First-principles data

Formula & Symmetry & Theory & Volume [Å³/atom] \\
\hline
BaAgSb2 & I4/mmm & r2SCAN meta-GGA & 31.1 \\